Simulation summary

- cubic boron monoarsenide, Ga<sub>B</sub>: r2SCAN nearest-neighbour Ga–As distance, charge state 0 2.27 Å, off-center displacement of Ga (charge state 0) 0.02 Å